First-principles data

| Formula | Symmetry | Method | Remark | Result |
|---|---|---|---|---|
| gas-phase dissociative ionization e⁻ + HfF4(OMe2) → HfF4 + Me2O⁺ + 2 e⁻ | - | B2GP-PLYP-D3(BJ)//ωB97X-D3(BJ) | not checked against measurements | reaction threshold energy from thermochemistry at 0 K 10.80 eV |
| La substitutional at the Mo site of freestanding single-layer 2H-MoS2 | - | HSE06 | a further charge may be stable; a charge is only barely stable | q_max (stable charge states) 1 e; most negative thermodynamically stable charge -2 e |
| CH2NH(ads) → CH2(ads) + NH(ads) on mixed-terminated (Al/Ni) NiAl(110) | - | harmonic transition-state theory on RPBE//rev-vdW-DF2 | - | log10(k_1/s⁻¹), forward step, T = 200 °C 3.3; log10(k_1/s⁻¹), forward step, T = 300 °C 5.1; log10(k_1/s⁻¹), forward step, T = 400 °C 6.4; log10 of the reverse rate constant in s⁻¹ at 300 °C, per site at unit coverages 4.0; log10 γ at 300 °C, γ = reaction probability per gas-surface collision -10.1 |
| monoclinic WAl4 | No. 8 | rev-vdW-DF2 | - | top of the phonon spectrum, neglecting LO/TO splitting 427 cm⁻¹; zero-point energy 0.044 eV atom⁻¹; molar vibrational entropy at 298 K (per mole of formula units) 128.1 J/(mol K) |